We ran r2SCAN on Sc7Ir2Te2 [Imm2, no. 44] and found that its absorption of a small sphere in water (400 to 700 nm) is 15 μm²/μm³ and its absorption of a small sphere in water (700 to 1350 nm) is 6.6 μm²/μm³.